Computed values

We ran r2SCAN on RbMn2Te2 [No. 69] and found that its magnetic moment is 0.00 μB per atom.

When Na2CdSe2 [No. 12] is calculated with HSE06, the magnetic moment is 0.00 μB per atom.